{"formula": "GaScAl2O6", "sg": "R3", "xc": "RPBE", "mean electron mass [electron masses]": 0.47}
{"formula": "Na2Bi2SO3", "sg": "Imm2", "xc": "r2SCAN", "mean distance from O to its 6 nearest neighbours [Å]": 2.469}
{"formula": "TaMoCuAl5", "sg": "P4/mmm", "xc": "PBEsol", "density of states within about 0.4 eV of the Fermi level [states/eV per atom]": 0.364}
{"formula": "CuMnSe2(11-20) surface", "sg": "R-3m", "case": "3.7 Å slab", "xc": "PBE", "net moment [μB per atom]": 1.0}